Calculated properties

When oxygen interstitial close to the amorphous HfO2/amorphous In2O3 interface (2.3 Å deep in the a-In2O3 layer measured from interface 2, with bonds to 1 In and 1 O when charged +2, and to 3 In when charged -2) is calculated with HISS (remark: one site in one model; shallow levels aren't counted; the defect moves or rebonds away from this site; its depth differs with its charge), the stable defect charge at E_F − E_V = 0, with E_V that of a-In2O3 is 2 e and the charge state of lowest formation energy at the conduction band minimum of amorphous In2O3 is -2 e.